DFT results

Crystal, Case, Theory, Remark, Harmonic vibrational frequency shift on substituting ³⁰Si for the defect's ²⁸Si [cm^-1], Harmonic ¹⁴N → ¹⁵N isotope shift for an N atom 1.70 Å from the defect Si atom [cm^-1]
wurtzite gallium(III) nitride, "silicon–vacancy complex (SiGa–VGa), charge 0, C1 symmetry, local vibrational mode: the highest of 7, mainly a stretch of N-Si", r2SCAN, the ground state's spin is unsure, -7.4, -22.4